Computed values

Compound, System, Functional, Remark, Isotropic hyperfine parameter a for ⁴⁷Ti [MHz], ⁴⁷Ti anisotropic hyperfine coupling b (A∥ = a + 2b) [MHz]
anatase (titanium(IV) oxide), "Mg-N pair (Mg_Ti–N_O), charge 0, spin 1/2, about Cs symmetry, nucleus: Ti with 5 O at 1.77 to 2.06 Å and 1 N at 2.02 Å, 2.02 Å from the atom with the most spin", r2SCAN on HSE06 geometries, in a test radical the isotropic part was over 25% off the all-electron value, 4.69, 0.41